With scalar-relativistic ωB97M-V, we obtain for a single gas-phase pair of neutral Ne and Tl atoms (lowest state found, classical two-body scattering using the repulsive portion of V(R), COM collision energy) (remark: not checked against measurements) a momentum-transfer cross section (at 100 eV) of 3.77 Å², a momentum-transfer cross section (at 300 eV) of 2.25 Å², a momentum-transfer cross section (at 1000 eV) of 1.15 Å² and a momentum-transfer cross section (at 3000 eV) of 0.565 Å².

Calculations on the band of the Si-Cl stretch of Cl bonded to Si (mixed with the skeletal bend at SiH bonded to Cl and two O; one mode per cell) at the reacting site after the step O-SiHCl2* + H2O → O-SiHCl(OH)* + HCl (earlier: SiHCl3 binds at O-H and loses Cl as HCl) on amorphous SiO2 with 4.1 OH/nm² (computational cell 1.5 nm² in area) with PBEsol (remark: one small patch, and a learned potential made the glass; the product may have lower forms) yield a mean length of the stretching bonds of 2.085 Å.

Calculations on a phosphorus atom occupying an oxygen lattice site (PO) in alpha-aluminum oxide (R-3c, rhombohedral) (M_tot = 1 μ_B at q = +4, M_tot = 0 μ_B at q = +3) with DD-r²SCAN (remark: it has rearranged away from the named sites; an unsure charge correction) yield a transition level above valence band (+4/+3) of 4.14 eV and a transition level below conduction band (+4/+3) of 6.01 eV.

With r²SCAN+rVV10, we obtain for an α-In2Se3-type monolayer of Ga2Se3 (at -4% biaxial strain, relaxed from a polar start, fourfold metal below and sixfold above) (remark: not checked against measurements) a lattice constant of 3.625 Å, a thickness between its outer atomic planes of 6.43 Å, a height of the middle anion above the metals' mean of 0.344 Å, an out-of-plane 2D polarization (positive upward) of -12.19 pC/m, an electrostatic potential step (vacuum above minus below) of -1.376 V and a mean in-plane 2D stress (positive if tensile) of -6.68 N/m.